crystal; space group; system; functional; remark; result
Al₂Hf₆N; Fm-3m, No. 225; dilute-limit Cu incorporation; r²SCAN; -; "solution enthalpy ΔH_sol of copper 0.42 eV; solution energy of Cu referenced to its chemical potential at saturation 0.92 eV; misfit volume of Cu -2.5 Å^3; ΔH_sol(saturation) − ΔH_sol(elemental reference) 0.51 eV"
lautite (AsCuS); -; -; r²SCAN; -; bulk modulus K 76 GPa
Ti2MoIn; Fm-3m; (111) surface; r²SCAN; -; E_vac − E_F 4.02 eV
PrAg2Zn3; P6/mmm; -; r²SCAN; 4f moments left out; net magnetic moment μ 0.00 μB/atom
Sm3Pt8Ge3; C2/m; -; r²SCAN; 4f moments left out; net magnetic moment μ 0.00 μB/atom
AlGeMn₆; C2/m, No. 12; -; r2SCAN+rVV10; -; "shear modulus of elasticity 87 GPa; tensile modulus 211 GPa"
Li₆O₇V₂; P-1, No. 2; -; r2SCAN+rVV10; -; net magnetic moment μ 0.00 μB/atom
Pt₃Ru₂; R-3m, No. 166; -; r²SCAN; -; "shear modulus of elasticity 106 GPa; tensile modulus 284 GPa"
baddeleyite (zirconia); -; F interstitial; the study of a defect in HSE06 (with r2SCAN's lattice and size correction); -; "donor level below the CBM (HSE06) 3.38 eV; HSE06 acceptor ionisation energy of the defect, measured from the top of the valence band 1.88 eV; HSE06 energy separation between the deepest defect level and the nearest band edge 1.88 eV"
Cs₂O₈P₂Zr; Pnma, No. 62; -; r²SCAN; -; V/N 19.7 Å³/atom
Ag₂MgS₄Si; I-42m, No. 121; -; HSE; -; "calculated minimum direct energy gap 2.73 eV; calculated band gap in the presence of spin-orbit coupling 2.63 eV"
Na₃P₆Pd₂₀(111) surface; Fm-3m, No. 225; -; r²SCAN; -; E_vac − E_F 4.59 eV
InCl3; C2/m; -; a fit to the RPA's screening (on r2SCAN's bands); -; inverse range of the dielectric screening 1.25 Å⁻¹
As₂BaO₈Sn; C2/m, No. 12; -; a search for surface states (r2SCAN); may differ on a face or cut of like energy; "calculated extent of unoccupied surface states into the band gap 0.04 eV; calculated extension of filled surface states into the gap from the valence band edge 0.56 eV; calculated total extent of surface states into the band gap 0.60 eV"
Nb5Si3; P63/mcm; dilute Li solute; r²SCAN; -; "solution enthalpy ΔH_sol of lithium 0.89 eV; solution energy of Li referenced to its chemical potential at saturation 0.89 eV; misfit volume of Li 0.6 Å^3"
AgGaMg₂Te₄; I-42m, No. 121; -; r2SCANh; -; ΔH_f -0.73 eV/atom